## ZrNbCAs (P-3m1), (10-10) biaxial strain, ε = +1.2%
PET-OMAD-S (machine-learned potential) results
cell volume per atom: 15.2 Å3/atom

## Hf4TiMo (Amm2), under 4 GPa pressure
OFR2 results
density of states within about 0.2 eV of the Fermi energy: 1.145 states/eV per atom

## Sr2AsF (R-3m)
DFT (PBEsol) results
m_h* (harmonic average over directions): 0.536 m0

## PbCa3O4 (Pm-3m)
DFT (PBEsol) results
bulk modulus: 110 GPa

## K2NaTiOF5 (I4mm)
SevenNet-l3i5 (machine-learned potential) results
cell volume per atom: 15.3 Å3/atom

## Zr2TiWSi4 (Pm), +0.75% biaxial strain in the (001) plane
r2SCAN meta-GGA results
density of states within about 0.2 eV of the Fermi energy: 0.485 states/eV per atom
energy difference ΔE with respect to the unstrained lattice: 1.607 meV per atom
mean in-plane stress σ_∥ (positive = tensile): 2.180 GPa

## LiAgAlInS4 (I-4), applied [001]–[100] shear of +0.75%
DFT (PBEsol) results
energy difference ΔE with respect to the unstrained lattice: 0.099 meV per atom
shearing stress (τ): 0.197 GPa

## Y2Cr2B3 (C2/m)
r2SCAN meta-GGA results
cell volume per atom: 15.3 Å3/atom